DFT results

the gas-phase reaction Lu(OEt)3 → Lu(OH)(OEt)2 + C2H4; transition-state theory on ωB97M-V//PBE0-D3(BJ) (remark: not checked against measurements); log10 of the high-pressure-limit rate constant in s⁻¹ at 200 °C -17.3; log10 of the high-pressure-limit rate constant in s⁻¹ at 300 °C -11.9; log10 of the high-pressure-limit rate constant in s⁻¹ at 400 °C -8.1
gas-phase reaction BiH2(NCO) → BiH + HNCO; transition-state theory on CCSD(T)//PBE0-D3(BJ) (remark: not checked against measurements; the products need a change of spin); log10 of the high-pressure-limit rate constant in s⁻¹ at 200 °C -3.9; log10 of the high-pressure-limit rate constant in s⁻¹ at 300 °C -0.9; log10 of the high-pressure-limit rate constant in s⁻¹ at 400 °C 1.3
the gas-phase reaction SiH3(OtBu) → SiH3(OH) + Me2C=CH2; transition-state theory on CCSD(T)//PBE0-D3(BJ) (remark: not checked against measurements); log10 of the high-pressure-limit rate constant in s⁻¹ at 200 °C -13.1; log10 of the high-pressure-limit rate constant in s⁻¹ at 300 °C -8.4; log10 of the high-pressure-limit rate constant in s⁻¹ at 400 °C -5.1
gas-phase reaction ZnMe(vinyl) → ZnHMe + C2H2; transition-state theory on CCSD(T)//PBE0-D3(BJ) (remark: not checked against measurements); log10 of the high-pressure-limit rate constant in s⁻¹ at 200 °C -13.3; log10 of the high-pressure-limit rate constant in s⁻¹ at 300 °C -8.6; log10 of the high-pressure-limit rate constant in s⁻¹ at 400 °C -5.3